Calculated properties

We ran PBEsol on HSE06 geometries on a scandium-for-gallium substitution complexed with a lithium-for-gallium substitution in GaN (charge 0, spin 1, about Cs symmetry, nucleus: Sc with 4 N at 2.02 to 2.11 Å, part of the defect, 4.61 Å from the atom with the most spin) (remark: not checked against measurements; the sign means little, as η is near 1) and found that its ⁴⁵Sc quadrupolar coupling constant C<sub>Q</sub> is -10.2 MHz. When the pre-reaction complex of the gas-phase oxidative addition IrCl3 + SiH2Cl2 → IrH(SiHCl2)Cl3 (triplet electronic state) is calculated with ωB97X-D3(BJ), the entropy relative to the separated reactants at 298 K and 1 bar is -166.4 J/(mol K), the bond length d_Ir–Cl of the additional bond between the two reacting species is 2.39 Å, the Mayer bond order for the additional inter-reactant Ir-Cl bond is 0.47, the bond length d_Cl–Si of the additional bond between the two reacting species is 2.98 Å, the Mayer bond order for the additional inter-reactant Cl-Si bond is 0.17 and the Σq_Hirshfeld (atoms of reactant 1) is -0.21 e.